Simulation summary

AlGa$_6$YN$_8$ (P$\bar{4}$2m), V$_{N}$ (q = 0) center (next to 3 Ga and 1 Y), 32 atoms per supercell; r2SCAN meta-GGA (remark: doubtful); net spin magnetic moment per cell: 0.499 μ_B; largest local magnetic moment (spin contribution): 0.105 μ_B
SnAuZr$_6$ (Pm$\bar{3}$), Bi$_{Sn}$ center, 1 out of 4; r2SCAN meta-GGA; ΔE$_{sub}$: 0.57 eV
SiAsS (P$\bar{1}$), 2D sheet, 2 layers thick; HLE17; hole eff. mass (directional harmonic avg.): 2.129 m₀
MgCa$_2$Li$_4$Si$_2$N$_6$ (C2/m), As$_{N}$ center (7-fold site), 5.56% As-doped; HSE06 hybrid DFT; calculated widest band gap in the vicinity of the Fermi level: 3.893 eV; calculated E$_{gap}$ (HOMO-LUMO): 3.893 eV
CuAuZr (I4mm); mBEEF (remark: doubtful: it includes the strain energy of another functional's geometry); ΔE$_f$: -0.47 eV atom⁻¹
USrBa$_2$O$_6$ (R$\bar{3}$), Sr$_{Ba}$ (q = 0) center, 30 atoms per supercell; DFT (PBEsol); average nearest-neighbor outward relaxation at the defect site: -0.145 Å; maximum displacement of a host atom from its unrelaxed position: 0.151 Å
Zn$_3$CdS$_3$Se (Cm), (010) face, thickness t = 9.8 Å; MS-PBEl; EA: 3.47 eV
Ti$_2$Se (C2/m), (001) face, thickness t = 9.1 Å; HISS; D(E) averaged from about 0.2 eV below to about 0.2 eV above E$_F$: 0.410 states/eV per atom
Ga$_2$Ti$_2$Hf (P4/mbm), (100) face, thickness t = 10.8 Å; PET-MAD-S 1.6 (machine-learned potential); surface formation energy: 2.24 J/m2
Ga$_2$InTeSe$_2$ (Cm); rVV10; ΔE$_f$: -0.43 eV atom⁻¹
VRb$_2$Cl$_4$Br$_2$ (I4/mmm), (101) face, thickness t = 11.5 Å; r2SCAN+D3(BJ)-ATM; calculated band gap: 0.54 eV
NiTeS$_2$ (R$\bar{3}$m); r2SCAN meta-GGA; unit-cell parameter a: 3.454 Å; unit-cell parameter c: 22.87 Å
Ga$_2$Mg$_2$S$_5$ (P$\bar{3}$m1), 2D sheet, 2 layers thick; HSE06+D3; EA: 3.61 eV
NpAs$_2$ (P4/nmm), (100) face, thickness t = 7.8 Å; PBEsol+SOC; WF: 3.92 eV
NiCo$_5$Mn$_6$ (Immm), (001) face, thickness t = 18.0 Å; DFT (PBEsol); WF: 4.75 eV
Al$_4$SbP$_3$ (P$\bar{4}$3m); DFT (PBEsol); aggregate shear-wave velocity V$_S$: 3.663 km/s; elastic Debye temperature θ$_D$: 430.6 K
AlCuIrTi (F$\bar{4}$3m); HSE06 hybrid DFT; D(E) averaged from about 0.4 eV below to about 0.4 eV above E$_F$: 0.554 states/eV per atom
InGaSSe (R3m), Co substituting for In (next to 1 Ga and 3 S), 12.5% Co; CAM-B3LYP (remark: doubtful); calculated widest band gap in the vicinity of the Fermi level: 2.572 eV
RhMo$_2$Ti$_3$ (P4/mmm); SG4; D(E) averaged from about 0.4 eV below to about 0.4 eV above E$_F$: 0.991 states/eV per atom
MoNbN (P4/nmm); r2SCAN meta-GGA; unit-cell parameter a: 3.091 Å; unit-cell parameter c: 7.797 Å [observed: a = 3.095, c = 7.799 Å]
V (Fd-3m), (001) surface, 6.3 Å film; DFT (PBEsol); surface formation energy: 2.91 J/m2 [observed: V (bcc, Im-3m): mean surface energy = 2.5 J/m²]
InZn$_5$Zr$_6$ (Immm), (001) face, thickness t = 6.5 Å; DFT (PBEsol); D(E) averaged from about 0.2 eV below to about 0.2 eV above E$_F$: 1.004 states/eV per atom
SnAg$_8$ (I4/mmm); SevenNet-l3i5 (machine-learned potential); G$_{VRH}$: 14.19 GPa; E$_{Hill}$: 40.28 GPa; elastic modulus C$_{11}$: 103.9 GPa; elastic modulus C$_{12}$: 69.55 GPa; elastic modulus C$_{13}$: 75.09 GPa; elastic modulus C$_{33}$: 99.87 GPa
PdCoLaSb$_2$ (P4/nmm); MACE-MPA-0 (machine-learned potential); K$_0$: 90 GPa
NiHf$_2$GeSi (C2/m); PET-OMat-S (machine-learned potential); volume per atom: 16.0 A^3/atom
NiPSe$_3$ (R$\bar{3}$); r2SCAN+D3(BJ) (remark: not the ground state); volume per atom: 21.2 A^3/atom
AlZn (P4/nmm), (100) face, thickness t = 7.0 Å; PET-OMat-S (machine-learned potential); surface formation energy: 0.86 J/m2
SnAg$_4$La (F$\bar{4}$3m), Sn$_{Ag}$ (q = 0) center, 24 atoms per supercell; AM05; D(E) averaged from about 0.4 eV below to about 0.4 eV above E$_F$: 0.493 states/eV per atom
CoCu3Sn6 (P21/c); DFT (PBEsol) (remark: without LO-TO splitting); highest optical phonon frequency at Γ: 249 cm⁻¹
ZnAg$_4$Mg$_5$ (P4/mmm), (110) face, thickness t = 9.4 Å; HSE06 hybrid DFT; D(E) averaged from about 0.2 eV below to about 0.2 eV above E$_F$: 0.286 states/eV per atom
RbAuS2 (Cmcm), (100) surface, 5.7 Å film; HSE06 hybrid DFT; ionization energy: 4.62 eV
Sn$_3$Nb$_2$ (Cmce); r2SCAN meta-GGA; D(E) averaged from about 0.4 eV below to about 0.4 eV above E$_F$: 0.536 states/eV per atom